First-principles data

fluorinated m-HfO2(-111), F areal density 18.3 × 10¹⁴ cm⁻², reaction Hf* + F* + SiH4(g) → HfH* + SiH3F(g) at a top Hf atom (originally bonded to already come out onto the surface, 6.3 Å from its site, and has 6 F), after surface restructuring, in a cell of 1.31 nm² by r2SCAN+rVV10 (remark: not checked against measurements; the surface has many rebuilt forms, and lower ones may exist; the surface is metastable, as it has a lower form) → reaction energy of the ligand's uptake 1.11 eV
C1 (CaF2-type) CoSi2 with Zn substituted on Co sites at the Σ11 (113)[1-10] symmetric tilt grain boundary, Γ = 1/0.94 atoms/nm² by r2SCAN meta-GGA (remark: not checked against measurements) → segregation energy from a substitutional site in bulk CoSi2 (negative if bound) (most stable site) -0.35 eV
ligand exchange [Hf(OH)4(H2O)2] + HCO3⁻ + H⁺ → [Hf(CO3)(OH)2(H2O)3] + H2O in water, ligand, in any protonation state: carbonate by ωB97M-V/SMD//B3LYP-D4 with no outer waters and a literature proton hydration energy (remark: not checked against measurements, and ωB97M-V/SMD's mean absolute error on binding constants is 8.1 log units) → log10 of the equilibrium constant at 25 °C 9.5, standard Gibbs energy of reaction at 25 °C -54.2 kJ/mol
O2_ads → 2 O_ads on Rh(111) (preadsorbed Cp, 1.3 nm⁻²), A = 1.57 nm² by optB88-vdW//rev-vdW-DF2 (remark: the same calculation in rev-vdW-DF2 missed its lab check on clean surfaces' barriers) → activation barrier from the adsorbed reactant 0.05 eV, reverse activation barrier from the separately adsorbed products 2.64 eV